First-principles data

* Fe6Si2B (space group P-62m, No. 189): r2SCAN bulk modulus 208 GPa
* KBaBi2O6 (space group I-42m): r2SCAN volume 16 Å³ per atom
* Li2Cu3 (space group P-1, No. 2): r2SCAN+rVV10 energy of formation 0.0 eV per atom
* LiSr2Fe2N3 (space group C2/c, No. 15): r2SCAN largest atomic moment 2.44 μB, magnetisation 0.00 T, lead of parallel spins over the best other order -423 meV per magnetic atom
* LiAlTiO4 (space group P4_322, No. 95), temperature: 300: Boltzmann equation in r2SCAN+U+rVV10 mean lattice thermal conductivity in r2SCAN+U with dispersion forces at 300 K 8.8 W/(m K), lattice thermal conductivity in its worst direction at 300 K by the Boltzmann equation in r2SCAN+U 8.61 W/(m K), ratio of the best direction's lattice thermal conductivity to the worst's at 300 K by the Boltzmann equation in r2SCAN+U 1.07, mean width of the phonons, as a share of their frequency, at 300 K by the Boltzmann equation in r2SCAN+U 2.38 %, share of the lattice thermal conductivity that is tunnelling between modes at 300 K by the Boltzmann equation in r2SCAN+U 10.37 %
* Na3BiMg2O6 (space group C2/m, No. 12): r2SCAN+rVV10 electrons' distance to the next band at their edge 4.63 eV, holes' least distance to the next band, among the states near their edge 0.00 eV, hole mass in the lightest direction 3.60 mₑ, hole mass in the heaviest direction 6.42 mₑ, distance from the holes' edge to the other spin's 0.00 eV, holes' distance to the next band at their edge 0.21 eV
* antiperovskite Mg3SbN: HSE06 volume 16 Å³ per atom
* SrMg2P2 (space group P-3m1, No. 164): HSE06 energy of formation -1.1 eV per atom
* NaGdTiO4 (space group Pbcm, No. 57): r2SCAN density 5.49 g/cm³, energy above competing phases 13 meV/atom, cohesive energy 6.24 eV/atom
* AlB2 (aluminum diboride) (space group P6/mmm, No. 191): fully quasi-harmonic phonons in HSE06 (with r2SCAN's k-mesh correction) mean linear thermal expansion at 300 K in the full quasi-harmonic approximation by HSE06 9.8 10⁻⁶/K
* In3Sb2Te (space group Immm), (101) surface: r2SCAN+rVV10 work function 4.6 eV
* CuSiAsTe (space group R3m): HSE06+D3 calculated band gap 0.0 eV
* CaAs2O6 (space group P63/mcm): HSE06 calculated least direct gap 5.95 eV, calculated band gap with spin-orbit coupling 5.65 eV
* Ca3ZnSi2 (space group P2_1/m, No. 11): r2SCAN volume 24 Å³ per atom
* KYGeS4 (space group P2_1, No. 4): r2SCAN electronic permittivity by r2SCAN 4.42
* YCu4In (space group F-43m, No. 216): Meep, on r2SCAN contrast of the mask's dense lines 92.4 %, mask's difference in best focus between two pitches 14.0 nm
* CaLaFeSbO6 (space group P21): r2SCAN+U energy of formation -2.6 eV per atom
* BaCuV2O7 (space group Pnma): r2SCAN+U calculated least direct gap 2.51 eV
* BaAgP (space group P63/mmc): AMSET without the carriers' screening of phonons (r2SCAN's bands fitted to HSE06's, with spin-orbit coupling) share of polar phonons in the pure crystal's scattering of electrons at 600 K 97 %, ratio of the best axis's peak power factor with electrons at 600 K by AMSET to the worst axis's at that doping 26.9, peak power factor with electrons at 600 K by AMSET along the best axis 23.8 μW/(cm K²), conductivity with 10¹⁹ electrons per cm³ at 600 K by AMSET 30 S/cm, mobility with 10¹⁹ electrons per cm³ at 600 K by AMSET 19 cm²/(V s)
* V3P (space group P4_2/n, No. 86), (110) slab: r2SCAN work function 3.6 eV
* SrGaAsO (space group P63mc): Boltzmann equation in r2SCAN share of the lattice thermal conductivity that is tunnelling between modes at 300 K by the Boltzmann equation in r2SCAN 0.66 %, ratio of the best direction's lattice thermal conductivity to the worst's at 300 K by the Boltzmann equation in r2SCAN 2.17, lattice thermal conductivity in its worst direction at 300 K by the Boltzmann equation in r2SCAN 4.92 W/(m K), mean width of the phonons, as a share of their frequency, at 300 K by the Boltzmann equation in r2SCAN 0.91 %, mean lattice thermal conductivity in r2SCAN at 300 K 8.75 W/(m K)
* Pd2AgBi (space group Fm-3m, No. 225): r2SCAN bulk modulus 120 GPa
* BaMg4Tl2 (space group P4_2/mnm, No. 136): r2SCAN energy of formation -0.2 eV per atom
* ordered GaAs0.25P0.75 (space group Amm2, No. 38): r2SCAN electronic permittivity by r2SCAN 9.75
* Mo5B3 (space group I4/mcm), (102) surface: r2SCAN work function 4.4 eV
* Sr5Hg2 (space group C2/c), (201) surface: r2SCAN surface energy 0.5 J/m²
* InS (indium monosulfide) (space group P6_3/mmc, No. 194): AMSET without the carriers' screening of phonons (r2SCAN's bands fitted to HSE06's, with spin-orbit coupling) mobility of electrons at 600 K by AMSET 128 cm²/(V s), peak power factor with electrons at 600 K by AMSET 5.2 μW/(cm K²), Seebeck coefficient with 10¹⁹ electrons per cm³ at 600 K by AMSET -186 μV/K, peak figure of merit with electrons at 600 K for an assumed lattice 0.25, mobility of electrons at 600 K by AMSET along the second-best axis 116 cm²/(V s), rate at which polar phonons scatter electrons in the pure crystal at 600 K 65.4 per ps
* ScSbTe3 (space group Pnma), (001) surface: r2SCAN+D4 ionization potential 5.1 eV
* Er2Pd3Ga5 (space group Cmc2_1, No. 36), (010) slab: r2SCAN work function 4.5 eV
* Ti8C3N4 (space group P4_332, No. 212): r2SCAN+rVV10, for the best-conducting or the mean polarisation (remark: above a zero of ε1 at 0.42 eV that is too damped to count) energy of the lowest plasmon for the best-conducting or the mean polarisation 12.49 eV
* CuSe (space group Cmcm): rev-vdW-DF2 energy of formation -0.1 eV per atom [measured: formation enthalpy -36.8 kJ/mol (β, 298 K)]
* Pd2CuBe (space group P4/mmm, No. 123), (110) slab: r2SCAN work function 4.8 eV